DFT results

GFN1-xTB (tight binding) run on GeC (germanium carbide) (space group P3m1), (0001)-plane biaxial strain: -3% finished: lowest q = 0 optical phonon frequency ν_opt (minus sign if imaginary) = 87.19 cm-1